Within DD-PBE0 on HSE06 geometries, the Ga-Mg pair (Ga(Si)–Mg(Si)) in 4H-SiC [P6_3mc, hexagonal] (4H polytype, charge -1, spin 1, on the hexagonal site of Si and the quasi-cubic site of Si, about C1 symmetry, nucleus: C with 3 Si at 1.85 to 1.87 Å and 1 Mg at 2.16 Å, 3.53 Å from the atom with the most spin) (remark: the ground state is unsure) is found to have an isotropic ¹³C hyperfine coupling constant of 17.6 MHz, a ¹³C anisotropic hyperfine parameter b (A∥ = a + 2b) of 22.5 MHz and an atomic spin population (Voronoi partitioning) of 0.474 electrons.

Within r²SCAN on HSE06 geometries, the Mg-Si pair (Mg(C)–Si(C)) in C [Fd-3m, cubic] (charge -1, spin 1/2, about Cs symmetry, nucleus: C with 4 C at 1.55 to 1.58 Å, 2.56 Å from the atom with the most spin, mean of 2 alike) (remark: in a test radical the isotropic part was over 25% off the all-electron value) is found to have an isotropic ¹³C hyperfine coupling constant of 18.5 MHz and a ¹³C anisotropic hyperfine parameter b (A∥ = a + 2b) of 1.56 MHz.